Calculated properties

When TaTiRu2 in Pmma is calculated with DFT (PBEsol), the cell volume per atom is 14.8 Å3/atom.
We ran optB88-vdW on Li2FCl in P3m1 and found that its cell volume per atom is 15.4 Å3/atom.